First-principles data

HSE06+rVV10 on r2SCAN+rVV10 geometries predicts that one Al atom adsorbed on 6% biaxially tensile-strained free-standing pristine monolayer 1H-WSe2 (remark: the same calculation in r2SCAN+rVV10 missed its lab check; at its deepest site the atom has taken the place of one W, which it pushed off) has a binding energy (at its deepest site, against the free atom, positive if bound) of 3.31 eV.

transition-state theory on rev-vdW-DF2//r2SCAN+rVV10 gives the reaction O-H* + GaMe3 → O-GaMe2* + CH4 (first ligand exchange) on hydroxylated α-Al2O3(0001) surface with 5.1 nm⁻² terminal and 5.1 nm⁻² bridging OH (A_cell = 1.37 nm²) (remark: r2SCAN+rVV10 missed its lab check on barriers) a log10 of the rate of crossing the barrier in s⁻¹ (from the gas at 1 Torr, per free site, 100 °C) of 0.6, a log10 of the rate of crossing the barrier in s⁻¹ (from the gas at 1 Torr, per free site, 200 °C) of 0.3, a log10 of the rate of crossing the barrier in s⁻¹ (from the gas at 1 Torr, per free site, 300 °C) of 0.1, a log10 of the rate of crossing the barrier in s⁻¹ (from the gas at 1 Torr, per free site, 400 °C) of 0.0, a log10 of the rate constant of crossing the barrier in s⁻¹ (from the adsorbed state, 100 °C) of 4.6 and a log10 of the rate constant of crossing the barrier in s⁻¹ (from the adsorbed state, 200 °C) of 6.2.

HSE06 gives substitutional Cl on the C site neighboring substitutional P on the C site in 4H-SiC [P63mc, #186] (4H polytype, charge -1, spin 1/2, on the hexagonal site of C and the quasi-cubic site of C, about C1 symmetry, nucleus: C with 4 Si at 1.83 to 1.89 Å, 1.83 Å from the atom with the most spin) (remark: probably depends on the cell's size) a principal ¹³C hyperfine value (smallest in size) of 27.5 MHz, a principal ¹³C hyperfine value (middle in size) of 27.9 MHz, a principal ¹³C hyperfine value (largest in size) of 33.4 MHz and a core-polarization part of the isotropic ¹³C hyperfine coupling of -0.29 MHz.

r2SCAN+rVV10//rev-vdW-DF2 gives SiHI2 on N(CH3)2-covered C54 TiSi2(111) (Si-terminated, initially 3.7 N(CH3)2/nm²) (slab cell with a surface area of 1.36 nm²) (remark: the same calculation in rev-vdW-DF2 missed its lab check on clean surfaces; the layer rearranges into a higher form than its reference, and a lower one may exist) a formation energy (against HI(g), SiH4(g) and H2(g)) of -1.85 eV and a change in adsorption energy from the clean surface (positive if weaker) of 0.60 eV.

r2SCAN ΔSCF on r2SCAN+rVV10 geometries predicts that a Mo atom (in C5MoO5; bonded to 4 C and O, and to 2 Pt of the surface) of reacted Mo(CO)6 (split into C5MoO5 (on Pt) and CO (on Pt)) on clean Pt(111) (at a coverage of 0.94/nm²) (remark: its lab check passed, but had no case like this; its calibration, in a metal, may not carry over; other products may be lower; less sure for a transition metal in a compound) has a core-level Mo 3d5/2 binding energy (from the Fermi level, calibrated to one measured line) of 227.72 eV.

transition-state theory on r2SCAN+rVV10 gives one He atom on free-standing graphene with a trivacancy (remark: not checked against measurements; assumes that the spin changes freely; rough, by a factor of ten or more; no tunnelling) a log10 of the rate of crossing the barrier through the sheet in s⁻¹ (per opening, from the gas at 1 bar, 25 °C) of -17.1, a log10 of the prefactor for crossing the barrier through the sheet in s⁻¹ (per opening, from the gas at 1 bar, 25 °C) of 5.8, a log10 of the rate of crossing the barrier through the sheet in s⁻¹ (per opening, from the gas at 1 bar, 400 °C) of -3.8 and a log10 of the prefactor for crossing the barrier through the sheet in s⁻¹ (per opening, from the gas at 1 bar, 400 °C) of 6.3.

HSE06-D3(BJ)//r2SCAN+rVV10 gives the etch step Br2(g) → Br (on 1 O) + Br (on 1 Ti) (Br2 breaking its Br-Br bond) on adsorbate-free, TiO2-terminated (001) slab of tetragonal SrTiO3 (1.21 nm² slab cell) (remark: not checked against measurements; a lower path may exist) an activation barrier (from the adsorbed state) of 0.29 eV, a transition-state energy (relative to the separated reactants) of -0.53 eV and a reverse barrier of 0.47 eV.

harmonic transition-state theory on rev-vdW-DF2 predicts that the bond-breaking step (CH3)2NNH2* → CH3N(CH2)NH2* + H* on oxygen-precovered molybdenum (110), 10.7 O nm⁻² (slab cell with a surface area of 1.12 nm²) (remark: this method missed its lab check on clean surfaces' barriers; the layer has a lower arrangement that the search missed; the barrier may be too high, as the path starts above the reactants' lowest state; the layer rearranges into a higher form than its reference, and a lower one may exist; any barrier to entering the layer is left out; may be too fast, as any rise to the separated fragments isn't counted) has a log10 of the reaction probability per collision from the gas (300 °C, if the layer doesn't block it) of -2.2.

HSE06 gives substitutional Ga on the Sn site neighboring the O vacancy in rutile SnO2 (charge +2, spin 1/2, about Cs symmetry, nucleus: Sn with 6 O at 2.02 to 2.20 Å, 2.2 Å from the atom with the most spin) a net spin on the atom (in its Voronoi cell) of -0.006 electrons, a net s spin on the atom (in its PAW sphere) of -0.003 electrons, a net p spin on the atom (in its PAW sphere) of -0.006 electrons, a net d spin on the atom (in its PAW sphere) of -0.003 electrons and a net f spin on the atom (in its PAW sphere) of 0.001 electrons.

r2SCAN gives an In atom (bonded to 6 O; 3.70 Å from the defect) at an O vacancy (charge +2; the missing O was bonded to 2 In, 1 Ga and 1 Zn; nearest metals Ga at 2.0 Å, In at 2.1 Å, Zn at 2.2 Å, In at 2.2 Å and In at 3.4 Å) in non-crystalline In–Ga–Zn oxide with [In]:[Ga]:[Zn] = 3:2:1 (remark: not checked against measurements; a learned potential made the glass; without the cell's charged background, about 0.2 eV higher per unit of positive charge; with the core hole its sign may differ) an initial-state In 1s binding-energy shift (relative to its element's mean in the defect-free film) of -0.46 eV and an initial-state In 1s binding-energy shift (relative to the same atom without the defect) of -0.13 eV.

LDA on r2SCAN+rVV10 geometries gives a shorted capacitor of wurtzite AlN (0001) between V(111) electrodes (8 cation planes thick, bcc V strained to fit the film, abrupt single-domain model) (remark: the same calculation in r2SCAN+rVV10 missed its lab check; an electrode reconstructed; includes any change in the interface's bonding) a change in the electron barrier on polarization switching (pointing away from the electrode minus toward it) of 0.30 eV.

PBEsol gives Sn at the Ru(0001)/TiN(111) coincidence interface with N-terminated TiN (one solute atom per 1.01 nm², with TiN strained 0.3% and 0.3% to fit a 16:13 surface-cell match at 13.9° rotation) (remark: not checked against measurements; an idealized interface, with no sites tried inside the TiN) a segregation energy from a substitutional site in bulk Ru (negative if bound) (most stable site) of -0.46 eV.

r2SCAN predicts that substitutional La on the Ta site in TaC [Fm-3m, #225] (chemical potentials bounded by the elemental phases or spontaneous vacancy formation, competing compounds not considered) (remark: not checked against measurements) has a solution energy (Ta-rich, La from bulk La) of 3.34 eV and a solution energy (C-rich, La from bulk La) of 2.71 eV.

ωB97M-V//ωB97X-D3(BJ) predicts that the gas-phase dissociation CrO2(OH)(OiPr) → CrO2(OiPr) + OH (remark: not checked against measurements; the double hybrid and the other functionals disagree) has a bond dissociation energy at 0 K of 3.23 eV.

PBEsol ΔSCF on r2SCAN+rVV10 geometries predicts that an O atom (bonded to H and C; donating an H bond to N, donating an H bond to O) of intact adsorbed acetylacetone (enol) on aminated monoclinic HfO2(001), with 3.8 bridging NH2 and 3.8 bridging OH per nm² (coverage 0.95 per nm²) (remark: its lab check passed, but had no case like this; the surface is metastable, as it has a lower form; at best metastable, as a reacted form is lower) has a core-level O 1s binding energy (from the vacuum level of the adsorbate-free surface, calibrated to one measured line) of 538.54 eV and a core-level O 1s binding-energy shift (relative to the substrate's own line) of 3.72 eV.

r2SCAN-D4//ωB97X-D3(BJ) gives the gas-phase dissociation PMe2(OiPr) → PMe2 + OiPr (remark: not checked against measurements) a bond dissociation energy at 0 K of 3.38 eV.

optB88-vdW//rev-vdW-DF2 gives Ti(CH3CH(CH3)O)4(ads) on the Si/Ti-terminated Ti5Si3(0001) surface (remark: the same calculation in rev-vdW-DF2 missed its lab check on binding energies) a harmonic free energy of adsorption at 10 Pa (200 °C) of -2.09 eV, a harmonic free energy of adsorption at 10 Pa (300 °C) of -1.72 eV and a harmonic free energy of adsorption at 10 Pa (400 °C) of -1.34 eV.

r2SCAN predicts that a substitutional Zr atom in W [Pm-3n, #223] (most stable of the symmetry-inequivalent sites) has a Bader charge of Zr of 1.32 e, a magnetic moment of Zr of 0 μB, a relaxation volume of 4.5 Å³ and a shortest Zr-W distance of 2.58 Å.

LDA predicts that calcium-doped monoclinic HfO2, S.G. P21/c, 3.12% cation-site doping, O-site vacancies 1.56% compensating and 3.12% uncompensated (unstressed, disorder represented by a single Hf31CaO61 quasirandom cell) (remark: not checked against measurements; only r2SCAN+rVV10 found the lowest electronic state) has a calculated band gap (counting any defect levels) of 0.16 eV.

PBEsol predicts that interstitial Ca in α-quartz GeO2 (at the energy minimum of the migration path) (remark: not checked against measurements) has a lowest principal value of the elastic dipole (positive if it expands the crystal) (charge +2, Fermi level at the valence band top) of -0.1 eV, a middle principal value of the elastic dipole (positive if it expands the crystal) (charge +2, Fermi level at the valence band top) of 4.4 eV and a highest principal value of the elastic dipole (positive if it expands the crystal) (charge +2, Fermi level at the valence band top) of 9.2 eV.

r2SCAN+rVV10 predicts that a t-HfO2 (101) slab in vacuum (P42/nmc, 6 cation layers) (3.6 × 3.6 × 5.2 Å indexing cell, bare, 1 Hf replaced by Ti per 45 Å² cell, dopants in the second cation layer) (remark: not checked against measurements; the doped film is only metastable) has a mean change on doping in the bond vectors of cation layer 1 (counted from the face near the dopants) of 0.24 Å, a mean change on doping in the bond vectors of cation layer 2 (counted from the face near the dopants) of 0.17 Å, a mean change on doping in the bond vectors of cation layer 3 (counted from the face near the dopants) of 0.08 Å, a mean change on doping in the bond vectors of cation layer 4 (counted from the face near the dopants) of 0.02 Å, a mean change on doping in the bond vectors of cation layer 5 (counted from the face near the dopants) of 0.01 Å and a mean change on doping in the bond vectors of cation layer 6 (counted from the face near the dopants) of 0.00 Å.

r2SCAN+rVV10//rev-vdW-DF2 gives a layer of adsorbed CO on Al-terminated D0₂₃-ZrAl3(110) (slab cell with a surface area of 1.47 nm²) (remark: not checked against measurements) a mean adsorption energy per adsorbate (negative if bound) (12.2 per nm²) of -0.77 eV.

HSE06 on r2SCAN geometries predicts that an O atom (bonded to 3 Ga; 2.47 Å from the defect) at an O vacancy with one H 2.0 Å away (charge -1; as H on metal; the missing O was bonded to 2 Ga and 2 Zn; the metals nearest to the vacant site are Ga at 1.5 Å, Zn at 1.6 Å, Ga at 2.0 Å, Zn at 2.7 Å and Zn at 2.8 Å) in amorphous gallium zinc oxide with an atomic Ga:Zn ratio of 2:1 (remark: such values missed their lab check; a learned potential made the glass; metals trap two of the electrons) has a quadrupole coupling C_Q of ¹⁷O of 5.28 MHz.

r2SCAN predicts that amorphous Ni50Ta50 (remark: not checked against measurements; a learned potential made the glass) has a density of 13.91 g/cm³ and a rough bulk modulus of 230 GPa.